Simulation summary

compound & case & functional & remark & Si 2p3/2 core-level shift relative to Si bonded to N and 3 C in gas-phase SiMe3(NHSiMe3) [eV] \\
\hline
bare m-HfO$_{2}$(001) surface & Si atom (in C3H10NSi; bonded to N and 3 C) of reacted SiMe3(NHSiMe3) (split into C3H10NSi (on Hf) and C3H9Si (on O)), coverage 0.95 per nm² & PBEsol ΔSCF on r2SCAN+rVV10 geometries & not checked against measurements; the surface is metastable, as it has a lower form; other products may be lower & -0.17 \\